Relaxed structures from a DFT study of the etch step (*Si)3Si(CH3) + HF(g) + H2O(g) → (*Si)2SiF(CH3) + *SiH + H2O(g) (HF breaking the Si-Si back bond, with H2O as the proton's relay) on Si(111), with one CH3 on each top Si atom

They can include metastable forms, forms that only their symmetry keeps from distorting, and reference structures, such as a clean host or a free molecule. Many lattices were held, and may come from another functional. Learned potentials proposed many of the starting structures, and made any amorphous part.

A slab (9 C, 1 F, 37 H and 54 Si atoms), relaxed in r2SCAN+rVV10 with the first 27 atoms held:
101
Lattice="11.531 0 0 -5.7655 9.9861 0 0 0 30" pbc="T T F"
H 1.919 1.111 6
H 5.762 1.111 6
H 9.606 1.111 6
H -0.003 4.44 6
H 3.841 4.44 6
H 7.684 4.44 6
H -1.925 7.769 6
H 1.919 7.769 6
H 5.762 7.769 6
Si 1.922 1.11 7.496
Si 5.765 1.11 7.496
Si 9.609 1.11 7.496
Si 0 4.438 7.496
Si 3.844 4.438 7.496
Si 7.687 4.438 7.496
Si -1.922 7.767 7.496
Si 1.922 7.767 7.496
Si 5.766 7.767 7.496
Si 0 0 8.28
Si 3.844 0 8.28
Si 7.687 0 8.28
Si -1.922 3.329 8.28
Si 1.922 3.329 8.28
Si 5.766 3.329 8.28
Si -3.844 6.657 8.28
Si 0 6.657 8.28
Si 3.844 6.657 8.28
Si 3.839 0.026 10.636
Si 7.697 0.003 10.629
Si 1.926 3.332 10.633
Si 5.775 3.322 10.641
Si 9.61 3.318 10.628
Si 7.666 6.647 10.638
Si -0.038 6.68 10.588
Si 3.847 6.651 10.632
Si -5.756 9.981 10.622
Si 1.874 5.578 11.33
Si 0.008 2.212 11.404
Si 7.695 2.213 11.446
Si -1.925 5.542 11.385
Si -3.836 8.872 11.409
Si 0 8.884 11.382
Si 3.857 8.871 11.403
Si 3.854 2.245 11.466
Si 5.752 5.524 11.469
Si 1.818 5.611 13.65
Si 0.037 2.187 13.748
Si -1.862 5.534 13.719
Si 0.037 8.834 13.714
Si 3.891 8.859 13.747
Si 3.904 2.153 13.835
Si 7.713 2.204 13.807
Si 5.851 5.523 13.84
Si -3.813 8.856 13.753
H 3.116 4.875 13.871
Si 0.025 4.398 14.532
Si -1.883 7.743 14.526
Si 1.964 7.775 14.528
Si 5.821 1.005 14.585
Si 1.949 1.079 14.568
Si 9.648 1.085 14.551
Si 7.808 4.439 14.587
Si 5.807 7.754 14.569
Si 4.413 4.105 15.072
F 5.538 3.442 16.094
H 2.437 5.223 16.278
C 0.025 4.369 16.432
C -1.921 7.758 16.427
C 1.962 7.855 16.426
C 5.775 0.802 16.482
C 1.906 1.085 16.47
C 9.658 1.052 16.455
C 8.003 4.534 16.483
C 3.385 4.753 16.508
C 5.831 7.791 16.471
H 2.125 8.887 16.739
H 10.251 0.216 16.831
H 8.643 0.942 16.845
H 0.883 1.003 16.844
H 0.775 3.671 16.806
H -0.95 4.047 16.8
H -2.709 5.199 16.757
H -1.182 7.071 16.848
H -2.904 7.456 16.794
H 6.248 8.73 16.844
H -1.708 8.756 16.812
H 0.218 9.761 16.775
H 2.486 0.255 16.882
H 4.787 1.075 16.862
H 2.331 2.013 16.86
H 10.074 1.975 16.865
H 8.209 3.542 16.894
H 0.238 5.352 16.86
H 6.444 6.976 16.863
H 2.757 7.249 16.857
H 1.013 7.519 16.85
H 4.826 7.683 16.884
H 6.49 1.466 16.968
H 7.09 4.887 16.961
H 4.017 5.467 17.047
H 3.212 3.92 17.196
